Simulation summary

r2SCAN meta-GGA run on AgNbRb2Se4 (Fddd) finished: electron mass in the lightest direction = 2.01 mₑ, electron mass in the heaviest direction = 7.35 mₑ, electrons' distance to the next band at their edge = 0.07 eV, electrons' least distance to the next band, among the states near their edge = 0.00 eV, distance from the electrons' edge to the other spin's = 0.00 eV, hole mass in the lightest direction = 0.80 mₑ
r²SCAN+D4 run on IrSbTe (P213) finished: electron mass in the lightest direction = 0.91 mₑ, electron mass in the heaviest direction = 0.91 mₑ, density-of-states mass of the electrons = 0.87 mₑ, electrons' distance to the next band at their edge = 0.41 eV, electrons' least distance to the next band, among the states near their edge = 0.28 eV, distance from the electrons' edge to the other spin's = 0.00 eV
r2SCAN meta-GGA run on MoN2Y (P-1) finished: electron mass in the lightest direction = 0.70 mₑ, electron mass in the heaviest direction = 1.37 mₑ, electrons' distance to the next band at their edge = 0.44 eV, electrons' least distance to the next band, among the states near their edge = 0.33 eV, distance from the electrons' edge to the other spin's = 0.00 eV, hole mass in the lightest direction = 0.53 mₑ
r²SCAN+rVV10 run on Cd4S5Zn (R3m) finished: electron mass in the lightest direction = 0.17 mₑ, electron mass in the heaviest direction = 0.17 mₑ, electrons' distance to the next band at their edge = 1.24 eV, electrons' least distance to the next band, among the states near their edge = 1.00 eV, distance from the electrons' edge to the other spin's = 0.00 eV, hole mass in the lightest direction = 0.74 mₑ
r²SCAN+rVV10 run on Bi2O5Ti (Cmc21) finished: electron mass in the lightest direction = 0.45 mₑ, electron mass in the heaviest direction = 1.35 mₑ, electrons' distance to the next band at their edge = 0.54 eV, electrons' least distance to the next band, among the states near their edge = 0.42 eV, distance from the electrons' edge to the other spin's = 0.00 eV, hole mass in the lightest direction = 0.87 mₑ
r2SCAN meta-GGA run on CaS4Tb2 (I-42d) finished: electron mass in the lightest direction = 0.54 mₑ, electron mass in the heaviest direction = 0.73 mₑ, electrons' distance to the next band at their edge = 0.12 eV, electrons' least distance to the next band, among the states near their edge = 0.09 eV, distance from the electrons' edge to the other spin's = 0.00 eV, hole mass in the lightest direction = 0.68 mₑ
a calculation of effective masses (r²SCAN on HSE06+D3's structure, without spin-orbit coupling) run on InScTe3 (Cmc21) finished: electron mass in the lightest direction = 0.21 mₑ, density-of-states mass of the electrons = 2.27 mₑ, electrons' distance to the next band at their edge = 0.00 eV, electrons' least distance to the next band, among the states near their edge = 0.00 eV, distance from the electrons' edge to the other spin's = 0.00 eV, mean hole mass = 0.46 mₑ
r²SCAN+rVV10 run on AlAsO3 (R-3) finished: electron mass in the lightest direction = 1.18 mₑ, electron mass in the heaviest direction = 2.79 mₑ, electrons' distance to the next band at their edge = 1.02 eV, electrons' least distance to the next band, among the states near their edge = 0.55 eV, distance from the electrons' edge to the other spin's = 0.00 eV, hole mass in the lightest direction = 0.97 mₑ
r²SCAN+rVV10 run on Ca3SnTe4 (R-3m) finished: electron mass in the lightest direction = 0.39 mₑ, electron mass in the heaviest direction = 0.75 mₑ, electrons' distance to the next band at their edge = 0.64 eV, electrons' least distance to the next band, among the states near their edge = 0.54 eV, distance from the electrons' edge to the other spin's = 0.00 eV, hole mass in the lightest direction = 0.37 mₑ
r2SCAN meta-GGA run on MgS (F-43m) finished: electron mass in the lightest direction = 0.28 mₑ, electron mass in the heaviest direction = 0.28 mₑ, electrons' distance to the next band at their edge = 4.44 eV, electrons' least distance to the next band, among the states near their edge = 4.28 eV, distance from the electrons' edge to the other spin's = 0.00 eV, hole mass in the lightest direction = 1.58 mₑ